First-principles data

We ran DFT-r2SCAN on a freestanding nanowire (growth direction [0001], diameter 0.99 nm) of ruthenium (Ru) (space group P6₃/mmc, no. 194) (24 atoms/cell) (remark: this method missed its lab check on elements' work functions; magnetic here, unlike the bulk, perhaps spuriously) and found that its work function is 4.34 eV. We ran RPBE on rescaled r2SCAN geometries on a self-supporting film (orientation (111), thickness 1.84 nm) of cobalt disilicide (CoSi₂) (space group Fm3̄m, no. 225) (18 atomic layers, Si termination top and bottom, bulk-truncated d_12(Si–Co) = 0.77 Å, ordered H adatoms (8.2 nm⁻²) on the top face only) (remark: this method missed its lab check on elements' work functions) and found that its mean work function φ (upper and lower surfaces) is 4.60 eV. When pseudomorphic Ru on Zn(0001) (3 monolayers) is calculated with r2SCAN+rVV10, the work function is 5.41 eV, the d_min(first layer–Zn_sub) is 2.68 Å, the Bader partial charge per atom in the first layer is -0.10 e, the magnitude of the Hirshfeld spin moment per top-layer atom is 0.00 μB and the surface-layer d-band centre with respect to the Fermi level is -1.71 eV. We ran rev-vdW-DF2 on CH-covered Si/Ti-terminated C54-TiSi₂(131) (a < b < c setting) (cell cross-section 1.11 nm^2) and found that its work function at an adsorbate density of 7.2 nm⁻² is 3.88 eV, its mean atoms-in-molecules (Bader) net charge per adsorbate at 7.2 per square nanometre is -1.68 e, its work function at an adsorbate density of 9.0 nm⁻² is 3.97 eV and its mean atoms-in-molecules (Bader) net charge per adsorbate at 9.0 per square nanometre is -1.69 e. We ran r2SCAN+rVV10 on Pt grown pseudomorphically on the clean TiN(100) surface (2 atomic layers) and found that its work function is 5.77 eV, its d_min(first layer–N_sub) is 2.04 Å, its Bader partial charge per atom in the first layer is -0.15 e, its magnitude of the Hirshfeld spin moment per top-layer atom is 0.00 μB and its surface-layer d-band centre with respect to the Fermi level is -1.71 eV. When one indium atom on free-standing monolayer 1H-TaS₂ with oxygen in place of one sulfur of the upper face (landing site when arriving from above, periodic 48-atom sheet) is calculated with rev-vdW-DF2, the φ on the metal-atom side is 5.51 eV. We ran r2SCAN+rVV10 on I-covered Cu(110) at a coverage of 1.4 I atoms/nm², starting from the clean surface (0.72 nm^2 surface supercell) (remark: this method missed its lab check on level shifts) and found that its work function is 4.46 eV and its work function change relative to the unmodified surface is -0.08 eV. When a freestanding nanowire (growth direction [100], diameter 0.79 nm) of nickel monoaluminide (NiAl) (space group Pm3̄m, no. 221) (12-atom Al₆Ni₆ repeat unit) is calculated with PBEsol on rescaled r2SCAN geometries (remark: this method missed its lab check on elements' work functions), the work function is 4.45 eV. We ran RPBE on rescaled r2SCAN geometries on a freestanding nanowire (growth direction [111], diameter 1.22 nm) of iridium (Ir) (space group Fm3̄m, no. 225) (55 atoms/cell) (remark: this method missed its lab check on elements' work functions) and found that its work function is 4.81 eV. We ran r2SCAN+rVV10 on a full inhibitor layer of ethanol (bound by EtOH → C2H5O* + ½ H2) on clean TiN(100) (surface cell area 1.78 nm², 6.7 molecules nm⁻²) and found that its work function is 3.30 eV. We ran rev-vdW-DF2//r2SCAN+rVV10 on F-covered Al(111) at a coverage of 10.9 F atoms/nm², starting from the clean surface (0.83 nm^2 surface supercell) (remark: a rebuilt layer, which a real surface needn't reach; r2SCAN+rVV10 missed its lab check on level shifts) and found that its work function is 5.72 eV and its work function change relative to the unmodified surface is 1.48 eV. When pseudomorphic Mo on the bare W-face of WC(0001) (2 atomic layers) is calculated with r2SCAN+rVV10, the work function is 4.20 eV, the d_min(first layer–W_sub) is 2.82 Å, the Bader partial charge per atom in the first layer is 0.10 e, the magnitude of the Hirshfeld spin moment per top-layer atom is 0.00 μB and the surface-layer d-band centre with respect to the Fermi level is -0.13 eV. We ran rev-vdW-DF2 on MeCp-covered Rh(111) (cell cross-section 1.01 nm^2) and found that its work function at an adsorbate density of 1.0 nm⁻² is 4.41 eV, its mean atoms-in-molecules (Bader) net charge per adsorbate at 1.0 per square nanometre is -0.12 e, its work function at an adsorbate density of 2.0 nm⁻² is 3.94 eV, its mean atoms-in-molecules (Bader) net charge per adsorbate at 2.0 per square nanometre is -0.22 e, its work function at an adsorbate density of 3.0 nm⁻² is 3.58 eV and its mean atoms-in-molecules (Bader) net charge per adsorbate at 3.0 per square nanometre is -0.28 e. When Cu grown pseudomorphically on the clean ZrN(100) surface (2 atomic layers) is calculated with r2SCAN+rVV10, the work function is 4.11 eV, the d_min(first layer–N_sub) is 2.05 Å, the Bader partial charge per atom in the first layer is -0.09 e, the magnitude of the Hirshfeld spin moment per top-layer atom is 0.00 μB and the surface-layer d-band centre with respect to the Fermi level is -2.33 eV. When an adlayer of NH2 on Co/Si-terminated CoSi(100) (1.17 nm² cell) is calculated with rev-vdW-DF2 (remark: the surface itself rearranges), the work function at an adsorbate density of 11.9 nm⁻² is 2.79 eV, the mean atoms-in-molecules (Bader) net charge per adsorbate at 11.9 per square nanometre is -0.66 e, the work function at an adsorbate density of 15.4 nm⁻² is 2.45 eV and the mean atoms-in-molecules (Bader) net charge per adsorbate at 15.4 per square nanometre is -0.67 e. We ran PBEsol on rescaled r2SCAN geometries on a freestanding nanowire (growth direction [0001], diameter 1.5 nm) of osmium (Os) (space group P6₃/mmc, no. 194) (54 atoms/cell) (remark: this method missed its lab check on elements' work functions) and found that its work function is 5.08 eV. We ran r2SCAN+rVV10 on Pb adatom on free-standing graphene with a H-passivated six-atom pore (one ring missing), one H on each of the 6 rim atoms (adsorption site, 72-atom periodic sheet) and found that its φ on the metal-atom side is 3.84 eV. When a full inhibitor layer of butanethiol (bound by BuSH → C4H9S* + ½ H2) on Pt (111), bare (surface cell area 1.67 nm², 5.4 molecules nm⁻²) is calculated with r2SCAN+rVV10, the work function is 3.43 eV. We ran RPBE on rescaled r2SCAN geometries on a self-supporting film (orientation (111), thickness 1.19 nm) of zirconium nitride (ZrN) (space group Fm3̄m, no. 225) (9 atomic planes, top and bottom surfaces terminated by zirconium) (remark: this method missed its lab check on elements' work functions) and found that its work function is 4.09 eV. We ran rev-vdW-DF2 on the OH adlayer on the Si-terminated Mo₅Si₃(110) surface (cell cross-section 1.01 nm^2) (remark: the surface itself rearranges) and found that its work function at an adsorbate density of 19.9 nm⁻² is 3.89 eV and its mean atoms-in-molecules (Bader) net charge per adsorbate at 19.9 per square nanometre is -0.72 e. We ran rev-vdW-DF2 on one Na atom on free-standing monolayer 1H-NbS2 with two S vacancies, one in each face and as close as they can be (where it lands, in a periodic sheet of 46 atoms) and found that its φ on the metal-atom side is 5.19 eV. When an adlayer of Cp on Ni/Si-terminated NiSi(111) (1.54 nm² cell) is calculated with rev-vdW-DF2, the work function at an adsorbate density of 0.6 nm⁻² is 4.42 eV, the mean atoms-in-molecules (Bader) net charge per adsorbate at 0.6 per square nanometre is -1.73 e, the work function at an adsorbate density of 1.3 nm⁻² is 4.02 eV, the mean atoms-in-molecules (Bader) net charge per adsorbate at 1.3 per square nanometre is -1.75 e, the work function at an adsorbate density of 1.9 nm⁻² is 3.72 eV and the mean atoms-in-molecules (Bader) net charge per adsorbate at 1.9 per square nanometre is -1.78 e. When pseudomorphic Cu on clean cubic TaN(100) (3 atomic layers) is calculated with r2SCAN+rVV10 (remark: includes a change of the substrate itself; a soft, vacancy-free slab, unlike the real crystal; the slab's layers can slide, which moves energies by 0.2 eV), the work function is 4.46 eV, the d_min(first layer–N_sub) is 2.05 Å, the Bader partial charge per atom in the first layer is -0.07 e, the magnitude of the Hirshfeld spin moment per top-layer atom is 0.00 μB and the surface-layer d-band centre with respect to the Fermi level is -2.16 eV. We ran rev-vdW-DF2 on CHC adsorbed on Al/Sc-terminated Al₃Sc(111) (cell cross-section 1.16 nm^2) and found that its work function at an adsorbate density of 0.9 nm⁻² is 4.25 eV and its mean atoms-in-molecules (Bader) net charge per adsorbate at 0.9 per square nanometre is -2.93 e.